Calculated properties

1. Cr<sub>3</sub>Al (Pm-3n), Pb substituting for Al (Pb<sub>Al</sub>), 1-in-8 replacement: GGA-PBEsol density of states within about 0.4 eV of the Fermi level 0.696 states/eV per atom
2. Zr<sub>4</sub>BN<sub>2</sub> (Cmcm), F substituting for N (F<sub>N</sub>), 1-in-12 replacement: HSE density of states within about 0.4 eV of the Fermi level 0.281 states/eV per atom
3. Mn<sub>3</sub>Co<sub>2</sub>Pt<sub>3</sub>Ni<sub>4</sub> (P4mm), Ag substituting for Ni (Ag<sub>Ni</sub>) (next to 4 Mn, 4 Ni and 4 Pt), with 25% silver: PBEsol+SOC density of states within about 0.4 eV of the Fermi level 1.083 states/eV per atom, net spin moment of the cell 16.14 μB, largest spin moment on one atom 3.741 μB, largest orbital moment on one atom, in size 0.057 μB
4. CaPd<sub>6</sub>In<sub>6</sub> (C2/m): vdW-DF3-opt2 density of states within about 0.4 eV of the Fermi level 0.474 states/eV per atom
5. antiperovskite Cr<sub>3</sub>GaN: GGA-PBEsol density of states within about 0.4 eV of the Fermi level 1.050 states/eV per atom
6. L21 HfCo<sub>2</sub>Ga: r²SCAN density of states within about 0.4 eV of the Fermi level 0.434 states/eV per atom, spin polarisation near the Fermi level 49.09 %, largest spin moment on one atom 0.752 μB
7. AgGa<sub>7</sub> (Fm-3m), neutral Ga self-interstitial (Ga<sub>i</sub>), periodic cell with 32 atoms: r²SCAN density of states within about 0.4 eV of the Fermi level 0.355 states/eV per atom
8. Nb<sub>8</sub>Mo<sub>6</sub>FeNi (Fmmm): r²SCAN density of states within about 0.4 eV of the Fermi level 0.726 states/eV per atom
9. VRh<sub>5</sub> (Amm2): GGA-PBEsol density of states within about 0.4 eV of the Fermi level 1.115 states/eV per atom
10. Mg<sub>7</sub>In (Fm-3m), Ga substituting for In (Ga<sub>In</sub>), 1-in-8 replacement: HSEsol (remark: doubtful) density of states within about 0.4 eV of the Fermi level 0.352 states/eV per atom
11. Ti<sub>3</sub>Pt<sub>5</sub> (P4/mmm), neutral vacancy on the Pt sublattice (V<sub>Pt</sub>) (next to 2 Pt and 8 Ti), periodic cell with 32 atoms: GGA-PBEsol density of states within about 0.4 eV of the Fermi level 0.566 states/eV per atom
12. Zr<sub>5</sub>Pb<sub>3</sub>As (P6<sub>3</sub>/mcm), Sn substituting for As (Sn<sub>As</sub>), 1-in-4 replacement: r²SCAN+SOC density of states within about 0.4 eV of the Fermi level 0.507 states/eV per atom
13. Y<sub>6</sub>In<sub>3</sub>O<sub>2</sub> (I4/mmm): HSE density of states within about 0.4 eV of the Fermi level 0.385 states/eV per atom
14. NbIrNiZn (I-4m2), Pt substituting for Ni, 1 in 8: vdW-DF (remark: doubtful: the average over energy may be far from the value at the Fermi level itself, and can even change the other way) density of states within about 0.4 eV of the Fermi level 0.608 states/eV per atom
15. NbV5Ni2 (P-4m2): SOGGA density of states within about 0.4 eV of the Fermi level 1.301 states/eV per atom, energy of mixing from V3Ni and Nb3Ni in the Pm-3n structure 30.99 meV/atom
16. BaNi2Cu3 (Cmcm), neutral O interstitial, 24-atom cell: r²SCAN density of states within about 0.4 eV of the Fermi level 0.673 states/eV per atom